First-principles data

Task: estimate the PBEsol result for a F atom occupying an O lattice site (site 2 of 3) in θ-Al$_{2}$O$_{3}$ (space group No. 12) (8.33% F doping).
Answer: total spin magnetic moment of the cell 0.975 Bohr magnetons and largest on-site spin moment 0.107 Bohr magnetons

Task: estimate the PBE result for a neutral S-on-W antisite defect in WMoS$_{2}$Se$_{2}$ (space group No. 8) (calculated in a cell of 36 atoms) (remark: doubtful).
Answer: total spin magnetic moment of the cell 0.000 Bohr magnetons

Q: What does PBE give for a Zn atom occupying an In lattice site in MgCdIn$_{4}$S$_{8}$ (space group No. 216) (12.5% Zn doping)?
A: The total spin magnetic moment of the cell is 0.994 Bohr magnetons and the largest on-site spin moment is 0.091 Bohr magnetons.

Q: What does r²SCAN give for a N atom occupying an O lattice site in geikielite (MgTiO$_{3}$) (16.7% N doping)?
A: The total spin magnetic moment of the cell is 1 Bohr magnetons and the largest on-site spin moment is 0.571 Bohr magnetons.

Q: What does SCAN give for a neutral Mg vacancy (V_Mg) in MgCuO3 (space group R-3, #148) (40-atom cell)?
A: The total spin magnetic moment of the cell is 6 Bohr magnetons and the largest on-site spin moment is 0.865 Bohr magnetons.

Q: What does r²SCAN give for a neutral Sn vacancy (site 1 of 2) in SnSi5 (space group Fmm2) (36-atom cell) (remark: doubtful: the moment doesn't fit the electron count, so bands are partly filled on this k-mesh)?
A: The total spin magnetic moment of the cell is 1.041 Bohr magnetons and the largest on-site spin moment is 0.126 Bohr magnetons.

Task: estimate the LDA result for a Zn atom occupying an Ag lattice site in ordered AgCl$_{0.5}$Br$_{0.5}$ (space group No. 166) (biaxial ε$_{∥}$ = -1.5% in (0001) ({111} in cubic indices), 25% Zn) (remark: doubtful: it relaxed to a cell whose proportions differ from the given one's by over 8%).
Answer: total spin magnetic moment of the cell 0.000 Bohr magnetons and largest on-site spin moment 0.000 Bohr magnetons

Task: estimate the PBEsol result for a P atom occupying an O lattice site (site 1 of 2) in Rb$_{3}$NbO$_{8}$ (space group No. 121) (1 out of 16).
Answer: total spin magnetic moment of the cell 1 Bohr magnetons and largest on-site spin moment 0.299 Bohr magnetons

Q: What does LAK give for C substituting for N (next to 2 Ge and 1 Si) in Ge3Si3N8 (space group R3) (1 in 16)?
A: The total spin magnetic moment of the cell is 1 Bohr magnetons and the largest on-site spin moment is 0.416 Bohr magnetons.

Task: estimate the r²SCAN result for Zn substituting for Co (next to 6 Co, 1 Ge and 6 Si) in Co4GeSi3 (space group R3) (1 in 16) (remark: doubtful: the moment doesn't fit the electron count, so bands are partly filled on this k-mesh).
Answer: total spin magnetic moment of the cell 0.844 Bohr magnetons and largest on-site spin moment 0.102 Bohr magnetons

Task: estimate the PBEsol result for a Mg atom occupying an Al lattice site (site 1 of 3) in InGa$_{2}$Al$_{3}$N$_{6}$ (space group No. 156) (11.1% Mg doping) (remark: doubtful).
Answer: total spin magnetic moment of the cell 0.001 Bohr magnetons and largest on-site spin moment 0.000 Bohr magnetons

Q: What does PBEsol give for a Sc atom occupying a Ti lattice site (site 1 of 2) in Ti$_{3}$VO$_{8}$ (space group No. 65) (1 out of 6)?
A: The total spin magnetic moment of the cell is 0.997 Bohr magnetons and the largest on-site spin moment is 0.557 Bohr magnetons.

Task: estimate the PBEsol result for neutral H at an interstitial site in MgCdZnS$_{3}$ (space group No. 156) (calculated in a cell of 24 atoms) (remark: doubtful: the moment doesn't fit the electron count, so bands are partly filled on this k-mesh).
Answer: total spin magnetic moment of the cell 0.666 Bohr magnetons and largest on-site spin moment 0.140 Bohr magnetons

Task: estimate the r²SCAN result for a neutral N vacancy (site 4 of 6) in InGa3Al2N6 (space group Pm) (24-atom cell) (remark: doubtful: the moment doesn't fit the electron count, so bands are partly filled on this k-mesh).
Answer: total spin magnetic moment of the cell 0.531 Bohr magnetons and largest on-site spin moment 0.097 Bohr magnetons

Task: estimate the LDA result for an Al atom occupying a Zn lattice site in ZnCo$_{2}$S$_{4}$ (space group No. 141) (1 out of 4) (remark: doubtful).
Answer: total spin magnetic moment of the cell 0.009 Bohr magnetons and largest on-site spin moment 0.001 Bohr magnetons

Task: estimate the PBEsol result for a neutral N vacancy (5-fold site) in Ca3BN3 (space group P4/mmm) (28-atom cell) (remark: doubtful).
Answer: total spin magnetic moment of the cell 1 Bohr magnetons

Q: What does PBE give for a neutral vacancy on the S sublattice (next to 3 Cr and 1 Cu) in CuAlCr$_{4}$S$_{8}$ (space group No. 216) (calculated in a cell of 28 atoms) (remark: doubtful: the moment doesn't fit the electron count, so bands are partly filled on this k-mesh)?
A: The total spin magnetic moment of the cell is 25.24 Bohr magnetons and the largest on-site spin moment is 3.208 Bohr magnetons.

Q: What does MS2 give for an O atom occupying a H lattice site (2-fold site) in K$_{2}$MgH$_{4}$ (space group No. 139) (2.78% O-doped, under +3.6% (001) epitaxial strain) (remark: doubtful: the moment doesn't fit the electron count, so bands are partly filled on this k-mesh)?
A: The total spin magnetic moment of the cell is 0.878 Bohr magnetons and the largest on-site spin moment is 0.374 Bohr magnetons.

Q: What does PBE give for neutral interstitial Y in YTaO$_{4}$ (space group No. 4) (calculated in a cell of 24 atoms)?
A: The total spin magnetic moment of the cell is 1 Bohr magnetons and the largest on-site spin moment is 0.172 Bohr magnetons.

Task: estimate the LDA result for a neutral O vacancy (site 2 of 3) in B-Ta2O5 (space group C2/c) (28-atom cell).
Answer: total spin magnetic moment of the cell 0.000 Bohr magnetons and largest on-site spin moment 0.000 Bohr magnetons

Task: estimate the PBEsol result for a neutral vacancy on the Al sublattice (site 3 of 3) in ordered Ga$_{0.5}$Al$_{1.5}$O$_{3}$ (space group No. 146) (calculated in a cell of 70 atoms).
Answer: total spin magnetic moment of the cell 3 Bohr magnetons and largest on-site spin moment 0.232 Bohr magnetons

Task: estimate the r²SCAN result for a Sb atom occupying a Si lattice site in Si$_{2}$N$_{2}$O (space group No. 36) (1 out of 12).
Answer: total spin magnetic moment of the cell 0.999 Bohr magnetons and largest on-site spin moment 0.229 Bohr magnetons

Q: What does PBEsol+D3 give for a S atom occupying an As lattice site in GaAlPAs (space group No. 156) (1 out of 9) (remark: doubtful)?
A: The total spin magnetic moment of the cell is 0.000 Bohr magnetons and the largest on-site spin moment is 0.000 Bohr magnetons.

Task: estimate the vdW-DF-cx result for a Br atom occupying a Se lattice site (site 2 of 4) in ordered W$_{0.5}$Mo$_{0.5}$Se$_{2}$ (space group No. 164) (1 out of 24) (remark: doubtful).
Answer: total spin magnetic moment of the cell 0.246 Bohr magnetons and largest on-site spin moment 0.069 Bohr magnetons

Q: What does PBEsol give for B substituting for Si in Ni2SiO4 (space group Fd-3m) (1 in 4) (remark: doubtful: the moment doesn't fit the electron count, so bands are partly filled on this k-mesh)?
A: The total spin magnetic moment of the cell is 16.37 Bohr magnetons and the largest on-site spin moment is 1.558 Bohr magnetons.

Q: What does r²SCAN give for a neutral Sr vacancy in rock-salt SrO (space group Fm-3m) (32-atom cell)?
A: The total spin magnetic moment of the cell is 1.999 Bohr magnetons and the largest on-site spin moment is 0.256 Bohr magnetons.

Q: What does r²SCAN give for a neutral vacancy on the Ge sublattice (site 2 of 7) in SnGe$_{7}$Si$_{4}$ (space group No. 156) (calculated in a cell of 36 atoms) (remark: doubtful)?
A: The total spin magnetic moment of the cell is 0.183 Bohr magnetons and the largest on-site spin moment is 0.027 Bohr magnetons.

Task: estimate the PBE result for a neutral Li-on-Ga antisite defect in alpha-LiGaO$_{2}$ (calculated in a cell of 28 atoms).
Answer: total spin magnetic moment of the cell 2 Bohr magnetons and largest on-site spin moment 0.143 Bohr magnetons

Task: estimate the PBE+D3(BJ) result for a Re atom occupying a Mo lattice site (site 2 of 2) in ordered W$_{0.25}$Mo$_{0.75}$S$_{2}$ (space group No. 187) (16.7% Re doping) (remark: doubtful).
Answer: total spin magnetic moment of the cell 0.438 Bohr magnetons and largest on-site spin moment 0.325 Bohr magnetons

Task: estimate the PBEsol result for a neutral vacancy on the Ag sublattice in AgAlSeTe (space group No. 24) (calculated in a cell of 32 atoms) (remark: doubtful).
Answer: total spin magnetic moment of the cell 0.012 Bohr magnetons and largest on-site spin moment 0.001 Bohr magnetons

Task: estimate the PBEsol result for a neutral vacancy on the Si sublattice (site 1 of 3) in Ti$_{2}$Si$_{3}$C$_{5}$ (space group No. 156) (calculated in a cell of 30 atoms) (remark: doubtful: the moment doesn't fit the electron count, so bands are partly filled on this k-mesh).
Answer: total spin magnetic moment of the cell 0.842 Bohr magnetons and largest on-site spin moment 0.273 Bohr magnetons

Q: What does r²SCAN give for a neutral Mg vacancy in brucite H2MgO2 (space group P-3m1) (45-atom cell)?
A: The total spin magnetic moment of the cell is 2 Bohr magnetons and the largest on-site spin moment is 0.221 Bohr magnetons.